Simulation summary

CdZnSn2O6 in R3, -1.5% uniaxial strain along [11-20]
functional: HSE06@PBE
calculated band gap: 2.98 eV

YScAl2N4 in Pmm2, -3% biaxial strain in the (001) plane, other dimensions held
functional: HSE03
calculated band gap: 1.47 eV

Sb$_{2}$As$_{2}$Se$_{3}$Te$_{3}$ in #6
functional: PBE+D3(BJ)
calculated band gap: 0.15 eV

MoHfO$_{5}$ in #6, +0.75% biaxial strain in the (001) plane
functional: PBEsol
calculated band gap: 0.44 eV